Compound	Symmetry	Case	Method	Remark	Result	experiment
CrNa2O8V2	No. 32	-	DFT (r2SCAN)	-	net magnetic moment μ 0.15 μB/atom	-
C2CaO6Sr	No. 26	ε_biax = +2.25% in the (001) plane	DFT (PBEsol)	-	calculated band gap Eg 4.78 eV	-
C4MoNbZr2	No. 160	-	optB88-vdW	-	heat of formation -0.67 eV atom⁻¹	-
Co9Mn3O16	No. 115	-	PBE+U	-	heat of formation -1.52 eV atom⁻¹	-
FeMnNi	Fmm2	-	DFT (PBE)	-	longest Fe–neighbour distance in the first coordination sphere 2.525 angstrom	-
wurtzite gallium mononitride	No. 186	-	DFT (PBEsol)	-	lowest optical phonon frequency at Γ (imaginary shown as negative) 138.1 cm^-1	-
TaTe4Zr	No. 164	uniaxial [11-20] strain of -1.5%	rev-vdW-DF2	-	length of lattice vector a 3.791 angstrom; lattice constant c 13.54 angstrom; volumetric mass density 7.780 g cm⁻³; mean nearest-neighbour (NN) spacing 2.846 angstrom; d_min(Zr–first shell) 2.879 angstrom; longest Zr–neighbour distance in the first coordination sphere 2.887 angstrom	-
baddeleyite-type titanium(IV) oxide	No. 14	ε_biax = -0.5% in the (010) plane	DFT (PBEsol)	doubtful	harmonic average of the effective mass of holes over crystal directions 1.591 m0	unstrained TiO2 (anatase, I41/amd): hole mass 0.8 m_e
CuRh	No. 65	P = 3 GPa	WC	-	DOS near EF (about ±0.2 eV) 1.241 states/eV per atom; mean Fermi velocity ⟨vF⟩ 3.518 10⁵ m/s	-
Ga5P2As2Sb	I-4m2	+2.4% biaxial strain in the (001) plane	DFT (PBEsol)	-	cell volume per atom 23.2 Å³ per atom	-
F6NbZr	No. 225	ε_biax = +1% in the (111) plane	TPSS	-	DOS near EF (about ±0.2 eV) 1.089 states/eV per atom	-
O12S3Sn2	No. 148	ε_biax = -1% in the (0001) plane	rev-vdW-DF2	-	strain energy 0.193 meV atom⁻¹; mean in-plane stress σ∥ (positive = tensile) -0.415 GPa	-
Ge3NiPt7Si5	No. 6	ε_biax = +1.2% in the (001) plane	DFT (PBEsol)	-	DOS near EF (about ±0.4 eV) 0.273 states/eV per atom; strain energy 3.329 meV atom⁻¹; mean in-plane stress σ∥ (positive = tensile) 3.010 GPa	-
S5SeSn2Zr	-	ultrathin sheet	DFT (PBE)	-	mean nearest-neighbour (NN) spacing 2.553 angstrom; geometric thickness (center to center of the outermost atoms) 3.084 angstrom; length of lattice vector a 6.485 angstrom; unit cell dimension b 11.17 angstrom; mean bond length between the Zr site and its 6 nearest neighbours 2.634 angstrom	-
IrPdRuSi6	No. 156	-	MACE-MPA-0 (machine-learned potential)	-	Hill-averaged shear modulus GH 18.27 GPa; E_Hill 52.84 GPa; c11 203.1 GPa; c12 156.0 GPa; c13 140.4 GPa; c33 198.8 GPa	-
Bi2GeTe4	-	ultrathin sheet	HSE06@PBE	-	calculated band gap Eg 1.38 eV	-
antifluorite dilithium sulfide	No. 225	-	PBE+D3	-	lowest optical phonon frequency at Γ (imaginary shown as negative) 352.2 cm^-1	-
Ga3PSb2	No. 156	-	DFT (r2SCAN)	-	DOS near EF (about ±0.2 eV) 0.030 states/eV per atom	-
Ag3Ni3Sn2	No. 160	-	DFT (PBEsol)	-	volumetric mass density 9.976 g cm⁻³; mean nearest-neighbour (NN) spacing 2.613 angstrom; length of lattice vector a 4.423 angstrom; lattice constant c 21.72 angstrom; average distance from the Ni site to its first coordination shell 2.838 angstrom	-
MgNiO2	P-3m1	-	MACE-MPA-0 (machine-learned potential)	-	bulk elastic modulus 169 GPa	-
Hf2SnSiO8	I-4m2	-1.5% biaxial strain in the (110) plane	LAK	doubtful	harmonic average of the effective mass of holes over crystal directions 3.864 m0	-
BrClCu	-	ultrathin sheet	DFT (PBEsol)	-	mean nearest-neighbour (NN) spacing 2.443 angstrom; geometric thickness (center to center of the outermost atoms) 2.764 angstrom; length of lattice vector a 3.536 angstrom; mean bond length between the Cu site and its 6 nearest neighbours 2.468 angstrom	-
CaF10V2	No. 5	-	PBE+U	-	net magnetic moment μ 0.00 μB/atom	-
Al6InN7	R-3m	at 6 GPa	SevenNet-l3i5 (machine-learned potential)	-	cell volume per atom 8.8 Å³ per atom	-